Calculations on a (100)-oriented surface of Ni4Au2Si7 (C2/m, monoclinic) (outermost layer Au, subsurface Si) with DFT (r2SCAN) yield a γ_surf of 1.46 J/m².
Calculations on a (100)-oriented surface of Sc4TeSe (P21/m, monoclinic) (outermost layer Sc, subsurface Sc and Se) with DFT (r2SCAN) yield a γ_surf of 1.04 J/m².
With DFT (r2SCAN), we obtain for a (001)-oriented surface of GdCoSi (P4/nmm, tetragonal) (outermost layer Gd, subsurface Si) a γ_surf of 0.69 J/m².
With r²SCAN+U, we obtain for a (10-11)-oriented surface of AgV(SO4)2 (R-3, rhombohedral) (outermost layer a half layer of VO2, subsurface O) a γ_surf of 0.54 J/m².
Calculations on a (010)-oriented surface of GdP5 (P21/m, monoclinic) (outermost layer a half layer of GdP, subsurface P) with DFT (r2SCAN) yield a γ_surf of 0.92 J/m².
With DFT (r2SCAN), we obtain for a (01-12)-oriented surface of Fe2Co3Ge (P-3m1, trigonal) (outermost layer Fe2Co3Ge, subsurface Fe2Co3Ge) a γ_surf of 2.19 J/m².
Calculations on a (010)-oriented surface of CuInTeS (Cc, monoclinic) (outermost layer Cu, subsurface S) with r²SCAN+rVV10 yield a γ_surf of 0.54 J/m².
Calculations on the (100) surface of NbCrP (Pnma) (ending in P over Cr) with DFT (r2SCAN) yield a γ_surf of 2.36 J/m².
With DFT (r2SCAN), we obtain for a (111)-oriented surface of IrCuZn2 (P4/mmm, tetragonal) (outermost layer IrCuZn2, subsurface IrCuZn2) a γ_surf of 1.45 J/m².
Calculations on the (010) surface of Sc5As4Se (Immm) (ending in Sc5As4Se over Sc5As4Se) with DFT (r2SCAN) yield a γ_surf of 0.69 J/m².
Calculations on a (100)-oriented surface of ZnSnP2 (P-4m2, tetragonal) (outermost layer a half layer of SnP, subsurface ZnP) with DFT (r2SCAN) yield a γ_surf of 0.94 J/m².
With DFT (r2SCAN), we obtain for a (211)-oriented surface of Nb (outermost layer a half layer of Nb, subsurface Nb) a γ_surf of 2.44 J/m². In experiments on Nb (Im-3m), the mean surface energy is 2.1 J/m² (high temperature, near melting point).
With DFT (r2SCAN), we obtain for the (101) surface of L10 MnIr (P4/mmm) (ending in MnIr over MnIr) a γ_surf of 2.39 J/m².
With DFT (r2SCAN), we obtain for the (0001) surface of Y5Ir3 (P63/mcm) (ending in half a plane of Y over Y3Ir3) a γ_surf of 1.01 J/m².
With DFT (r2SCAN), we obtain for a (111)-oriented surface of La6SnO12 (P-1, triclinic) (outermost layer 3 O, subsurface O) a γ_surf of 0.67 J/m².
Calculations on a (010)-oriented surface of Y3Si2O8Cl (Pnma, orthorhombic) (outermost layer a half layer of YCl, subsurface O) with DFT (r2SCAN) yield a γ_surf of 1.08 J/m².
With r²SCAN+U, we obtain for a (100)-oriented surface of SrMoSiO5 (C2/c, monoclinic) (outermost layer O, subsurface O and SrMoSiO) a γ_surf of 0.90 J/m².
Calculations on the (110) surface of half-Heusler YPdBi (F-43m) (ending in YPdBi over YPdBi) with DFT (r2SCAN) yield a γ_surf of 1.12 J/m².
With DFT (r2SCAN), we obtain for a (112)-oriented surface of ZrPtZn5 (P4/mmm, tetragonal) (outermost layer 2 Zn, subsurface ZrPtZn) a γ_surf of 1.42 J/m².
With DFT (r2SCAN), we obtain for a (101)-oriented surface of RbLiO (Pnma, orthorhombic) (outermost layer 2 Rb, subsurface O) a γ_surf of 0.40 J/m².
Calculations on the (201) surface of Y2Pd2In (P4/mbm) (ending in Pd over Y) with DFT (r2SCAN) yield a γ_surf of 1.12 J/m².
With DFT (r2SCAN), we obtain for a (11-2)-oriented surface of α-BaHf(PO4)2 (outermost layer O, subsurface O, O and PO) a γ_surf of 0.72 J/m².
Calculations on the (0001) surface of CuTi2S4 (R-3m) (ending in half a plane of Ti over Cu and 3 S) with DFT (r2SCAN) yield a γ_surf of 0.85 J/m².
With DFT (r2SCAN), we obtain for the (150) surface of SrSn4 (Cmcm) (ending in SrSn over 6 Sn) a γ_surf of 0.40 J/m².